monoclinic ordered In0.5Al0.5P (space group No. 6) was studied in DFT-r2SCAN, where its lattice constant a equals 6.971 Å, its lattice constant b equals 4.018 Å and its lattice constant c equals 9.834 Å.

Within DFT-r2SCAN, Cr(Pt) in L12 Cu3Pt (1 of 8 replaced) is found to have a lattice constant a of 3.684 Å, a mean distance from the doped site to its 12 nearest neighbours of 2.602 Å and a change in volume per atom of 0.023 %.

Na(Ca) in hexagonal CaFe2Ni3 (space group No. 191) (1 of 6 replaced) was studied in DFT-r2SCAN, where its lattice constant a equals 5.059 Å, its lattice constant c equals 3.818 Å, its mean distance from the doped site to its 18 nearest neighbours equals 3.079 Å and its change in volume per atom equals -0.529 %.

Ni(Ga) (site 2 of 2) in β-Ga2Se3 (25% Ni-doped) was studied in DFT-r2SCAN, where its lattice constant a equals 6.698 Å, its lattice constant b equals 11.53 Å, its lattice constant c equals 6.570 Å, its mean distance from the doped site to its 4 nearest neighbours equals 2.306 Å and its change in volume per atom equals -4.923 %.

orthorhombic CMn2SiZr (space group No. 63) was studied in DFT-PBEsol, where its lattice constant a equals 3.485 Å, its lattice constant b equals 10.30 Å and its lattice constant c equals 6.814 Å.

O(S) in hexagonal STi (space group No. 187) (1 of 18 replaced) was studied in DFT-r2SCAN, where its lattice constant a equals 3.246 Å, its lattice constant c equals 3.191 Å, its mean distance from the doped site to its 6 nearest neighbours equals 2.357 Å and its change in volume per atom equals -1.812 %.

Within DFT-r2SCAN, tetragonal CLa5Se4 (space group No. 79) is found to have a lattice constant a of 9.482 Å and a lattice constant c of 6.052 Å.

Within DFT-r2SCAN, Cu substituting for Rh (site 2 of 2) in NbRh (space group P2/m) (1 in 12) is found to have a lattice constant a of 4.855 Å, a lattice constant b of 2.833 Å, a lattice constant c of 6.996 Å, a mean distance from the doped site to its 12 nearest neighbours of 2.813 Å and a change in volume per atom of -0.376 %.